Computed values

optPBE-vdW gives a tungsten substitutional on molybdenum (W_Mo) in hexagonal Ni3Mo in P63/mmc, No. 194 (1 in 6) an electronic density of states near the Fermi level (within about 0.4 eV) of 1.066 states/eV per atom.